According to r²SCAN, a CaSc3O5(012) slab in Cmcm has a surface formation energy of 1.32 J m⁻².
At the r²SCAN level, the (100) surface of W2PoO8 in Fd-3m shows a surface formation energy of 0.22 J m⁻².
At the r²SCAN level, a W4Tc(100) slab in P4_2/mmc shows a surface formation energy of 3.41 J m⁻².
According to r²SCAN, an ErNi4B(10-11) slab in P6/mmm (non-spin-polarized) has a surface formation energy of 2.24 J m⁻².
According to r²SCAN, a MnFe8(110) slab in I4/mmm has a surface formation energy of 2.31 J m⁻².
At the r²SCAN level, a Ti4MnIn3(100) slab in P4/mmm shows a surface formation energy of 1.49 J m⁻².
At the r²SCAN level, the (111) surface of VCrMn4Co6B6 in Amm2 shows a surface formation energy of 2.89 J m⁻².
At the r2SCAN+U level, the (11-2) surface of SrLaMnSbO6 in Pc (remark: may be polar) shows a surface formation energy of 1.14 J m⁻².